Simulation summary

| Compound | System | Theory | Remark | Solute segregation energy at the fracture surface, lowest-energy site of both surfaces, relative to a substitutional site in bulk Cu (negative means attraction to the surface) [eV] |
|---|---|---|---|---|
| Ag at the Σ13 (320) symmetric tilt grain boundary about [001] in fcc Cu | solute concentration at the boundary of 1 atom/0.69 nm² | DFT (r2SCAN) | not checked against measurements | -0.85 |